Computed values

When one NH3 molecule in densified SiO2 glass is calculated with r2SCAN+rVV10 (remark: not checked against measurements; the glass is a bond-switching model), the solution energy E_sol at the lowest-energy site (gas-phase reference, negative = bound, median over 5 simulation cells) is -0.62 eV and the ZPE-corrected solution energy at the most stable site (relative to the free gas, negative if bound, median of 5 cells) is -0.47 eV.

We ran rev-vdW-DF2 on r2SCAN+rVV10 geometries on one Xe atom in hydrogenated amorphous silicon nitride (SiN:H) with 20% H (modelled as Si44N62H26) (remark: not checked against measurements; the glass is a bond-switching model; in some cells counted from a lower form of the glass) and found that its solution energy E_sol at the lowest-energy site (gas-phase reference, negative = bound, median over 5 simulation cells) is 0.84 eV.

When one H2 molecule in hydrogenated amorphous silicon carbon nitride (SiCN:H) with 39 at.% H (model composition Si36N22C28H54) is calculated with r2SCAN+rVV10 (remark: not checked against measurements; the glass is a bond-switching model), the solution energy E_sol at the lowest-energy site (gas-phase reference, negative = bound, median over 5 simulation cells) is -0.12 eV and the ZPE-corrected solution energy at the most stable site (relative to the free gas, negative if bound, median of 5 cells) is -0.06 eV.

We ran r2SCAN+rVV10 on one CO2 molecule in methylated silica glass (SiCOH) with three Si atoms for every two methyl groups (simulation cell Si27C18O45H54) (remark: not checked against measurements; the glass is a bond-switching model) and found that its solution energy E_sol at the lowest-energy site (gas-phase reference, negative = bound, median over 5 simulation cells) is -0.40 eV and its ZPE-corrected solution energy at the most stable site (relative to the free gas, negative if bound, median of 5 cells) is -0.38 eV.

We ran rev-vdW-DF2 on r2SCAN+rVV10 geometries on one Ar atom in hydrogenated amorphous silicon carbon nitride (SiCN:H) with 21 at.% H (model composition Si46N32C26H28) (remark: not checked against measurements; the glass is a bond-switching model) and found that its solution energy E_sol at the lowest-energy site (gas-phase reference, negative = bound, median over 5 simulation cells) is -0.24 eV.

We ran rev-vdW-DF2 on r2SCAN+rVV10 geometries on one NH3 molecule in amorphous hydrogenated silicon with 10 at.% hydrogen content (simulated as H12Si108) (remark: not checked against measurements; a learned potential made the glass; in some cells counted from a lower form of the glass) and found that its solution energy E_sol at the lowest-energy site (gas-phase reference, negative = bound, median over 5 simulation cells) is -1.02 eV.

When one Ne atom in hydrogenated amorphous carbon (a-C:H) with 36% H (modelled as C96H54) is calculated with PBE0-D3(BJ) on r2SCAN+rVV10 geometries (remark: not checked against measurements; the glass is a bond-switching model), the solution energy E_sol at the lowest-energy site (gas-phase reference, negative = bound, median over 5 simulation cells) is -0.09 eV.